1. ordered W$_{0.5}$Mo$_{0.5}$O$_3$ (P4mm, no. 99): GGA-PBEsol a 5.304 Å, c 3.963 Å